Simulation summary

amorphous SiO2 with 4.1 OH per nm², band of the torsion of CH3 bonded to C (mixed with the Hf-N stretch of N bonded to two C and Hf; one mode per cell) at the reacting site before the step (O)2Hf(NEtMe)2* + H2O → (O)2Hf(NEtMe)(OH)* + HNEtMe (earlier: Hf(NEtMe)4 binds at O-H and loses NEtMe as HNEtMe, then the grafted group loses NEtMe as HNEtMe to another O-H), 1.5 nm² cell by rev-vdW-DF2 (remark: such values missed their lab check in r2SCAN+rVV10; one small patch, and a learned potential made the glass; less sure, as it couples to atoms that were held) => harmonic wavenumber 295 cm-1